DFT results

Crystal  Symmetry  Case  Theory  Defect formation energy [eV]
Ca9Bi3N2  P-3m1, #164  neutral Ca monovacancy (13-fold site), 28-atom cell, from the pure elements  DFT (PBEsol)  0.80
Zr7C3N4  C2/m, #12  neutral Zr monovacancy (site 1 of 4), 42-atom cell, from the pure elements  PET-OMAD-S (machine-learned potential)  6.44